Calculated properties

zinc oxide ZnO (space group #160), -2% biaxial strain in the (10-10) plane by Tersoff (force field) -> energy relative to the unstrained structure 4.921 meV atom⁻¹, half-trace of the in-plane stress tensor (compression negative) -3.002 GPa
cobalt gallium carbide Co5GaC2 (space group #71), -0.5% biaxial strain in the (001) plane by r²SCAN (remark: doubtful: it relaxed to a cell whose proportions differ from the given one's by over 8%) -> net spin moment 0.0 μB per atom
TiNiGe (space group P-62m), +0.8% biaxial strain in the (10-10) plane by LDA -> DOS near EF (about ±0.2 eV) 0.712 states/eV per atom
GaNbF8 (space group Cmmm) by r2SCAN+D3(BJ) (remark: doubtful: two programs disagree under rev-vdW-DF2) -> average volume per atom 12 Å3/atom